First-principles data

compound & symmetry & functional & highest magnetic moment on any atom [μB] & saturation magnetisation μ_0M_s [T] & lowest energy among non-FM spin configurations, referenced to FM [meV per magnetic atom] \\
\hline
LiNiMn2F7 & P-1 & HSE & 4.23 & 0.70 & -18 \\